Calculated properties

According to r2SCAN meta-GGA, substitutional Sr on the Hf site in m-HfO2 (spin state with total moment 1 μB for defect charge -1 and 0 μB for defect charge -2) (remark: one charge is never the lowest (negative U); the host also self-traps holes; from an extrapolated curve; such barriers missed their lab check, and real ones can be far lower) has a classical barrier to hole trapping by the defect in charge state -2, from configuration-coordinate curves of 0.07 eV and a Marcus barrier for valence-band hole capture by the -2 charge state of 0.11 eV.